Calculated properties

Hf3TiIr12 [P4/mmm] by r²SCAN → DOS at the Fermi level (SOC included) 0.67 per eV per atom, cohesive energy with SOC 7.04 eV per atom